r2SCAN+D3(BJ)-ATM run on 2H-TaS2 [P63/mmc], sheet, 3 layers finished: energy of cleavage = 0.33 J/m2
r2SCAN+D3(BJ) run on β-GaS [#194], freestanding sheet, 4 ML finished: energy of cleavage = 0.28 J/m2